Simulation summary

tetragonal Cu2La2Mg (space group #127) by PBEsol → formation enthalpy -0.16 eV atom⁻¹
LaCoIn5 (space group P4/mmm), Fe substituting for Co, 1 in 4 by r2SCAN (remark: doubtful) → electronic DOS in a window of about ±0.4 eV centered on the Fermi energy 0.484 states/eV per atom, spin polarization around the Fermi energy 0.23 %, total spin magnetic moment of the cell 1.473 μB, largest single-site spin moment (m_max) 2.645 μB
SnGe4C (space group I-4m2) by PBEsol+D3(BJ) → calculated band gap Eg 0.00 eV
monoclinic BiMoTi4 (space group #12), Pb(Bi), sublattice concentration 1/6 by rev-vdW-DF2 → electronic DOS in a window of about ±0.4 eV centered on the Fermi energy 0.929 states/eV per atom
In2GaAl3N6 (space group Pm), neutral In vacancy (site 2 of 2), 24-atom cell by r2SCAN → average outward breathing displacement of the defect's nearest neighbours 0.137 Å, largest displacement of a host atom 0.193 Å
trigonal BiHgCsF6(11-20) surface (space group #149), thickness t = 9.4 Å by HSE06 → calculated band gap Eg 4.37 eV
γ-magnesium orthogermanate, Ga(Ge), sublattice concentration 1/8 by r2SCAN → unit cell dimension a 8.263 Å, average of the 4 shortest interatomic distances from the doping site 1.867 Å, per-atom volume change ΔV/V0 0.560 %
monoclinic Cu3NiPt (space group #5), Fe(Ni), sublattice concentration 1/7 by r2SCAN → electronic DOS in a window of about ±0.4 eV centered on the Fermi energy 0.704 states/eV per atom, spin polarization around the Fermi energy -30.04 %, total spin magnetic moment of the cell 5.636 μB, largest single-site spin moment (m_max) 3.347 μB
rhombohedral Al3PtWNb (space group #160) by r2SCAN → B0 197 GPa
monoclinic Hg2TeBr3 (space group #14) by r²SCAN+D3(BJ) → unit cell dimension a 7.559 Å, unit cell dimension b 10.01 Å, lattice parameter c 11.66 Å
rhombohedral CsSrBr3 (cesium strontium bromide) (space group #161), (11-20) surface plane, thickness t = 4.2 Å by HSE06 (remark: doubtful: it includes the strain energy of another functional's geometry) → surface energy 0.20 J m⁻²
cubic Cu4PdEr (space group #216) by HISS (remark: doubtful: the run may have ended in a false, metastable or unconverged electronic or spin state) → electronic DOS in a window of about ±0.4 eV centered on the Fermi energy 0.937 states/eV per atom, spin polarization around the Fermi energy -60.56 %, largest single-site spin moment (m_max) 2.817 μB
monoclinic In2AgAu6Sb (space group #8), V(Au)^{0} (next to 1 Ag, 5 Au, 3 In and 1 Sb), relative to the pure elements, supercell of 30 atoms by HSE06 (remark: doubtful: it includes the strain energy of another functional's geometry) → defect formation enthalpy ΔHf 0.42 eV
MgIrGe (space group P4/nmm), (100) surface, 12.2 Å film by HSE12 → electronic DOS in a window of about ±0.2 eV centered on the Fermi energy 0.286 states/eV per atom
SrSc2O4 (space group Cmcm), La substituting for Sr, 1 in 6 by HSE06 → substitution energy 0.04 eV
rhombohedral Zn6S5Te (space group #146), P(S) (site 3 of 3), sublattice concentration 1/20 by r2SCAN → substitution energy 2.41 eV
tetragonal Zn4Cu3Ag (space group #123), Ag(Cu)^{0} (site 2 of 3), relative to the pure elements, supercell of 32 atoms by r2SCAN → defect formation enthalpy ΔHf 0.12 eV
orthorhombic RbSnCl3 (rubidium tin trichloride) (space group #38), (010) surface plane, thickness t = 7.6 Å by PET-OMat-S (machine-learned potential) (remark: doubtful: the cells may differ in a second way, such as a distortion that only some of them made, so their differences needn't come from the stated change) → surface energy 0.01 J m⁻²
B3NPAs (space group Cm), neutral N-on-As antisite, 24-atom cell by r²SCAN+rVV10 → electronic DOS in a window of about ±0.4 eV centered on the Fermi energy 0.069 states/eV per atom
monoclinic SnPbSSe(010) surface (space group #8), thickness t = 6.3 Å by PBEsol → calculated band gap Eg 0.23 eV
trigonal AgYS2(11-20) surface (space group #156), thickness t = 10.0 Å by HISS → calculated band gap Eg 3.61 eV
tetragonal BiGaPt2Zr2(110) surface (space group #122), thickness t = 8.9 Å by HSEsol+SOC (remark: doubtful: it includes the strain energy of another functional's geometry) → surface energy 1.83 J m⁻²
Ti6Bi2N (space group P-3m1) by PET-OMAD-S (machine-learned potential) → mean atomic volume 16.3 Å³/atom
monoclinic Al5Mg7Ba (space group #8), Al(i)^{0}, relative to the pure elements, supercell of 26 atoms by MS0 (remark: doubtful: it includes the strain energy of another functional's geometry) → defect formation enthalpy ΔHf 1.10 eV